Computed values

[RPBE] TiSi2 in Fddd, Al on Ti's site, with a the shortest axis and c the longest (remark: not checked against measurements): formation energy above that of the most favorable Al site, at the Ti-rich extreme where the formation energy of a native defect falls to zero = 3.33 eV, formation energy above that of the most favorable Al site, at the Si-rich extreme where the formation energy of a native defect falls to zero = 0.00 eV, formation energy relative to the most stable Al site, at the midpoint of the chemical potential range = 0.81 eV
[RPBE] hexagonal niobium disilicide in #180, point defect Al(Nb) (remark: not checked against measurements): formation energy above that of the most favorable Al site, at the Nb-rich extreme where the formation energy of a native defect falls to zero = 4.78 eV, formation energy above that of the most favorable Al site, at the Si-rich extreme where the formation energy of a native defect falls to zero = 0.00 eV, formation energy relative to the most stable Al site, at the midpoint of the chemical potential range = 1.63 eV
[r²SCAN] orthorhombic platinum monosilicide in #62, point defect Al(Si) (remark: not checked against measurements; the crystal distorts easily, so it may depend on the cell): formation energy above that of the most favorable Al site, at the Pt-rich extreme where the formation energy of a native defect falls to zero = 0.00 eV, formation energy above that of the most favorable Al site, at the Si-rich extreme where the formation energy of a native defect falls to zero = 0.00 eV, formation energy relative to the most stable Al site, at the midpoint of the chemical potential range = 0.00 eV
[RPBE] TiSi in Pnma, Al on Si's site (remark: not checked against measurements): formation energy above that of the most favorable Al site, at the Ti-rich extreme where the formation energy of a native defect falls to zero = 0.00 eV, formation energy above that of the most favorable Al site, at the Si-rich extreme where the formation energy of a native defect falls to zero = 1.95 eV, formation energy relative to the most stable Al site, at the midpoint of the chemical potential range = 0.00 eV